Simulation summary

A C atom (in a molecule with no bond to the surface; bonded to N and 2 C; C-N 1.38 Å, C-C 1.40 to 1.41 Å) of intact adsorbed benzotriazole on CH3-terminated amorphous SiO2 (4.1 Si-CH3 nm⁻²) (coverage 0.69 × 10¹⁴ cm⁻²) was studied in HSE06 ΔSCF on r2SCAN+rVV10 geometries (remark: its lab check passed, but had no case like this; one small patch, and a learned potential made the glass), where its C 1s binding energy (referenced to the vacuum level of the adsorbate-free surface, calibrated to one measured line) equals 290.02 eV.